Computed values

[r²SCAN+rVV10] Si(100)-(2×1):H with one H on each dimer atom, etch step (*Si)2SiF2 + HF(g) + HF(g) → (*Si)SiF3 + *SiH + HF(g) (HF breaking the Si-Si back bond, with a second HF as the proton's relay; once the site has reacted with 1 HF), lateral cell area of 1.18 nm²: zero-point energy correction to the co-adsorption energy of the reactant pair before reaction = 0.14 eV